First-principles data

| Formula | Symmetry | System | Theory | Remark | Result |
|---|---|---|---|---|---|
| AgIn₅ (1 1 0) | P4/mmm | 6.9 Å thick film | r²SCAN+rVV10 | doubtful | DOS within ~0.2 eV of E_F 0.293 states/eV per atom |
| Ni₈Ge | I4/mmm | - | r²SCAN+rVV10 | doubtful: the average over energy may be far from the value at the Fermi level itself, and can even change the other way | spin polarisation near the Fermi level -59.02 % |
| Si₂AsNO | P2₁ | - | LDA | - | atomic volume 15.1 A^3/atom |
| ZrPt2Si2 | P4/nmm | (100) surface, 3.9 Å film | optPBE-vdW | doubtful | DOS within ~0.2 eV of E_F 0.720 states/eV per atom |
| ScFe₂SiC | Cmcm | - | r2SCAN | - | cell length a 3.570 Å; b 10.21 Å; unit cell dimension c 6.565 Å; density ρ 5.462 g/cc; mean nearest-neighbor separation 1.990 Å; avg. distance from Si to its 6 NNs 2.286 Å |
| ordered TiSnS₀.₅Se₃.₅ | Cm | - | r²SCAN+D3(BJ) | - | average spacing between adjacent layers 5.989 Å |
| W6Fe7 | R-3m | - | EAM (force field) | - | atomic volume 13.5 A^3/atom |
| HfZr₂SnSe₈ | P3̄m1 | gallium dopant on a tin site, 1 out of 4 | rVV10 | doubtful: the moment doesn't fit the electron count, so bands are partly filled on this k-mesh | net spin magnetisation per cell 0.778 μB; maximum local spin moment 0.084 μB |
| PdAuAgIn | I4̄m2 | platinum dopant on a palladium site, 1 out of 8 | PBEsol | - | DOS within ~0.4 eV of E_F 0.356 states/eV per atom |
| Ca2Pd3Sb2 | C2/m | (100) surface, 9.9 Å film | MS-PBEl | doubtful: it includes the strain energy of another functional's geometry | surface formation energy 0.70 J/m^2 |
| SrRh2Sn2 | I4/mmm | (100) surface, 6.6 Å film | HSE06 | - | calculated band-gap energy 0.00 eV |
| CaAg₂Sn | Pmmn | hafnium dopant on a calcium site, 1 out of 8 | HSE06 | - | DOS within ~0.4 eV of E_F 0.229 states/eV per atom |
| Ba₂CdSb₂ (1 0 0) | Cmc2₁ | 4.9 Å thick film | HSEsol | - | electron affinity 1.39 eV |
| BaZn₂AlSn (1 0 0) | I4mm | 9.2 Å thick film | HSE12+SOC | - | DOS within ~0.2 eV of E_F 0.363 states/eV per atom |
| Ir₄Bi₃SbSe₄ | R3 | - | BLYP | - | hole conductivity effective mass (directional harmonic mean) 0.388 m_0 |
| Ti₅Sn₂ | C2/m | vanadium dopant on a titanium site (site 1 of 3), 1 out of 20 | r2SCAN | - | DOS within ~0.4 eV of E_F 0.806 states/eV per atom; spin polarisation near the Fermi level 2.73 %; net spin magnetisation per cell 1.161 μB; maximum local spin moment 2.251 μB |
| K₄AgAuP₂ | C2/m | neutral silver vacancy, pure-element reservoirs, 32-atom supercell | HSE06 | doubtful: it includes the strain energy of another functional's geometry | formation energy E_f 1.45 eV |
| ordered In₀.₇₅Al₀.₂₅N (112̄0) | R3̄m | 8.0 Å thick film | PBEsol+D3 | - | electron work function 4.37 eV |
| TaVIrCo₂ | Cmmm | - | SCAN+rVV10 | doubtful: it includes the strain energy of another functional's geometry | E_f -0.28 eV atom⁻¹ |
| KGeTe₃ (0 0 1) | P1̄ | 19.6 Å thick film | PBEsol | - | ionization potential (IP) 3.77 eV |
| Cs₂MgBr₄ (1 0 0) | I4/mmm | 8.0 Å thick film | HSE06 | - | calculated band-gap energy 4.27 eV |
| Ni2As | Fm-3m | - | r2SCAN | - | DOS within ~0.2 eV of E_F 0.854 states/eV per atom; mean Fermi speed 4.423 10⁵ m/s |
| Ga₄Al₄N₇P | Cm | neutral gallium vacancy (site 2 of 4), pure-element reservoirs, 32-atom supercell | TM | doubtful: it includes the strain energy of another functional's geometry | formation energy E_f 5.49 eV |
| Ge₂Te₃ (112̄0) | R3̄m | 8.1 Å thick film | WC | doubtful: it includes the strain energy of another functional's geometry | surface formation energy 0.35 J/m^2 |